Crystal & System & Theory & Remark & Result \\
\hline
the reaction Mo((CH3)3CN)2(N(CH3)2)2* + O* → Mo((CH3)3CN)2(CH3NCH2)(N(CH3)2)* + OH* on Mo(111) & - & RPBE//rev-vdW-DF2 & - & E_act vs. separately adsorbed reactants 0.48 eV \\
GeCl2(OH)-OGeH3 (GeO2 cluster model) + H2O at TS1 of aqueous Ge-O bond cleavage & 3 further explicit waters, in pure water, associative path; at this point: Ge-O forms & ωB97M-V/SMD//B3LYP-D4 & - & Wiberg bond order (WBO) of the germanium–oxygen bond to the leaving group 0.80; IAO atomic charge at the Ge centre 1.42 e; q_IAO(leaving O) -0.90 e; WBI(Ge–O, forming) 0.14 \\
first intermediate in the aqueous oxidation of the Ge-H bond of GeF3-H by H2O2 & 3 further explicit waters, etchant at 1 mol/L, multistep oxidation; at this point: adduct & B3LYP-D4/C-PCM & - & Ge–H distance to the leaving group 1.524 Å \\
dried amorphous SiO2, with strained, exposed Si and 1.4 free OH per nm² & Hf atom (bonded to 4 I, and to O of the surface) of intact adsorbed HfI4, coverage 0.69 per nm² & HSE06 ΔSCF on r²SCAN+rVV10 geometries & its lab check passed, but had no case like this; one small patch, and a learned potential made the glass; the surface is metastable, as it has a lower form; its calibration, in a metal, may not carry over; at best metastable, as a reacted form is lower; less sure for a transition metal in a compound & Hf 4f7/2 core-level binding energy (CLBE, from the surface's pre-adsorption vacuum level, aligned to one measured peak) 22.84 eV \\